First-principles data

[PBEsol+U] AgZnVO4 [I-4]: me* = 0.80 m_e
[GGA-PBEsol] La6BiSbO6 [Cm]: me* = 0.83 m_e
[rSCAN] BaInAgSSe2 [Cmcm]: me* = 0.14 m_e
[MS0] CsRbMnI6 [F-43m]: me* = 0.44 m_e
[r2SCAN meta-GGA] CrAlF6 [R-3]: me* = 3.73 m_e
[GGA-PBEsol] LiRhS2 [P-3m1] (remark: doubtful): me* = 0.60 m_e
[r2SCAN+rVV10] SnS2 [R-3m], free-standing 2D crystal, 3 ML: me* = 0.40 m_e
[SOGGA] CaB2F8 [C2/m]: me* = 0.91 m_e
[r2SCAN meta-GGA] La5NO2SeS3 [Cm] (remark: doubtful): me* = 1.23 m_e
[r2SCAN+rVV10] Sr2SnI6 [C2/m]: me* = 0.67 m_e
[r2SCAN+D3(BJ)] Ga4Se3S [Pmc21]: me* = 0.29 m_e
[LAK] FrCrSe2 [R-3m]: me* = 0.40 m_e
[r2SCAN meta-GGA] ordered Cs2Cd0.5Hg0.5Te2 [I222] (remark: doubtful): me* = 0.38 m_e
[GGA-PBEsol] InAl3Sb3As [P1] (remark: doubtful): me* = 0.08 m_e
[M06-SX] Ga4SiGeSe2 [I-4]: me* = 0.08 m_e
[rVV10] ordered PtS0.5SeTe0.5 [P21], free-standing 2D crystal, 4 ML (remark: doubtful: the gap is so narrow that the bands may be inverted): me* = 0.70 m_e
[mBJ] Al4N3P [Pm]: me* = 0.30 m_e
[DFT-LDA] MnS6F2 [C2/m] (remark: not the ground state): me* = 0.95 m_e
[rVV10] In2SSe2 [C2/m], free-standing 2D crystal, number of layers: 1: me* = 0.20 m_e
[AM05] CaMgC3 [Pmn21]: me* = 0.59 m_e
[r2SCAN+D3(BJ)] CaSb2O4 [C2/m]: me* = 0.91 m_e
[rVV10] CaPS3 [R-3], free-standing 2D crystal, 2 ML: me* = 0.65 m_e
[r2SCAN-L] ordered CsMg0.5Zn0.5AgS2 [C222]: me* = 0.42 m_e
[HSE06 hybrid DFT] Cs2TiBr5I [I4mm] (remark: doubtful): me* = 2.30 m_e
[DFT-LDA] ordered Cs0.5Rb0.5NaSe0.5S0.5 [Imm2]: me* = 0.24 m_e
[optPBE-vdW] NiO2 [P63mc]: me* = 0.83 m_e
[r2SCAN+D3(BJ)-ATM] HfSn2S3Se3 [R3]: me* = 0.50 m_e
[MS-B86bl] ordered In0.2Al0.8As0.6Sb0.4 [Imm2]: me* = 0.14 m_e
[HISS] Cs2IBr3F2 [I4mm]: me* = 0.48 m_e
[DFT-LDA] beta-V2O5 [P21/m]: me* = 0.99 m_e
[MS2] ordered Ga0.4Al0.6N [Imm2]: me* = 0.25 m_e
[GGA-PBEsol] La2TaN3O [Immm] (remark: doubtful: the gap is so narrow that the bands may be inverted): me* = 0.26 m_e